Computed values

| compound | space group | system | functional | remark | loss of lattice thermal conductivity (LTC) at 300 K [%] | excess thermal resistivity at 300 K [m K/kW] |
|---|---|---|---|---|---|---|
| 4H-silicon carbide | - | rhenium-on-carbon substitution, polytype 4H, Re relaxed away from the quasi-cubic C position, defect charge +1, 2 unpaired electrons, 1×10²⁰ defects per cm³, phonon scattering by carriers excluded, mean over directions | PBEsol (partly with r²SCAN force constants) + T-matrix and Boltzmann transport | the same calculation in r2SCAN missed its lab check on dopants that give free carriers; the defect's scattering is probably a little low; leaves out scattering by the defect's spin or reorientation; from a small supercell, whose images affect the defect strongly | 76 | 7.6 |
| rutile stannic oxide | P42/mnm | carbon-on-oxygen substitution, q = -1, spin 1/2, defects at 1×10²⁶ m⁻³, phonon-electron scattering omitted, mean over crystal directions | HSE06 (partly with r²SCAN force constants) + T-matrix and Boltzmann transport | the same calculation in r2SCAN missed its lab check on dopants that give free carriers; the defect's scattering is probably a little low; leaves out scattering by the defect's spin or reorientation | 9.2 | 2.1 |
| argutite (germania) | - | boron in an interstitial position, defect charge +3, conc. 1E20 cm-3, w/o free-carrier scattering, directional avg. | HSE06 (partly with r²SCAN force constants) + T-matrix and Boltzmann transport | the same calculation in r2SCAN missed its lab check on dopants that give free carriers; the defect's scattering is probably a little low | 28 | 7.5 |
| β-Ga2O3 | C2/m | Au on Ga's site, octahedral Ga site, neutral, 1e20 defects/cm³, averaged over directions | PBEsol (partly with r²SCAN force constants) + T-matrix and Boltzmann transport | the same calculation in r2SCAN missed its lab check; probably a little high, from the phonon mesh | 21 | 15 |
| zinc-blende GeSi | F-43m | interstitial Au, ordered model, charge +1, no free-carrier scattering, 1e20 defects/cm³ | r²SCAN + T-matrix and Boltzmann transport | this method missed its lab check on dopants that give free carriers; may not be converged in the phonon mesh; the real, disordered material conducts heat much less well; rough, as an atom is too loosely held to be harmonic | 79 | 29 |
| wurtzite GaN | P63mc | Ce on Ga's site, charge +1, no free-carrier scattering, 1e20 defects/cm³, averaged over directions | PBEsol (partly with r²SCAN force constants) + T-matrix and Boltzmann transport | the same calculation in r2SCAN missed its lab check on dopants that give free carriers; the defect's scattering is probably a little low | 63 | 7.6 |
| indium(III) nitride (InN) | - | yttrium-on-indium substitution, charge state 0, defect concentration 1×10²⁰ cm⁻³, orientational average | r²SCAN + T-matrix and Boltzmann transport | this method missed its lab check | 26 | 3.0 |
| zinc telluride (ZnTe) | - | boron-on-zinc substitution, +1 charge state, 1 × 10²⁰ defects per cm³, excluding phonon scattering by free carriers | HSE06 (partly with r²SCAN force constants) + T-matrix and Boltzmann transport | the same calculation in r2SCAN missed its lab check on dopants that give free carriers; the defect's scattering is probably a little low | 23 | 17 |
| zinc-blende boron phosphide | - | lanthanum-on-boron substitution, q = +1, S = 1/2, La relaxed off-site, no electron-phonon scattering, defect density 1e20 cm⁻³ | r²SCAN + T-matrix and Boltzmann transport | this method missed its lab check on dopants that give free carriers; leaves out scattering by the defect's spin or reorientation; rough, as its electronic state depends on the k-points; rough, as an atom is too loosely held to be harmonic | 80 | 8.5 |
| diamond (carbon) | - | lithium in an interstitial position, uncharged, spin moment 1 μB per defect, 1e20 defects per cm³ | HSE06 (partly with r²SCAN force constants) + T-matrix and Boltzmann transport | the same calculation in r2SCAN missed its lab check; leaves out scattering by the defect's spin or reorientation; from a small supercell, whose images affect the defect strongly | 56 | 0.50 |
| wurtzite AlN | P63mc | Ni on Al's site, charge -1, 2 unpaired electrons, no free-carrier scattering, 1e20 defects/cm³, averaged over directions | r²SCAN + T-matrix and Boltzmann transport | this method missed its lab check on dopants that give free carriers; the defect's scattering is probably a little low; leaves out scattering by the defect's spin or reorientation | 61 | 4.6 |
| gallium(III) arsenide (GaAs) | - | gold-on-gallium substitution, 1×10^20 uncharged defects per cm³, each with 2 unpaired electrons | HSE06 (partly with r²SCAN force constants) + T-matrix and Boltzmann transport | the same calculation in r2SCAN missed its lab check; leaves out scattering by the defect's spin or reorientation; rough, as its electronic state depends on the k-points | 63 | 38 |